Calculated properties

[HSE06-D3(BJ)//r2SCAN+rVV10] amorphous InGaZnO4 with 6.9 OH per nm², etch step HBr(g) → Br (on 1 Ga) + H (on 1 O) (HBr splitting its H-Br bond, starting over Zn and O), 1.16 nm² cell (remark: not checked against measurements; one patch of a glass that a learned potential made; other bonds change too; the surface is metastable, as it has a lower form): reaction energy ΔE for the same dissociation step (most stable product found relative to the isolated reactants, possibly bonded differently than in the equation) = -2.08 eV